Simulation summary

* clean RuO2(110) surface, ordered monolayer of the carboxylic acid C9H18O2 (R-COOH → RCOO* + H*, R = octyl, H* on a surface anion), 2.55 molecules per nm², 1 per cell: BEEF-vdW on rev-vdW-DF2 geometries (remark: not checked against measurements; r2SCAN+rVV10's magnetism here may be an artefact) work function of the uncoated surface 5.78 eV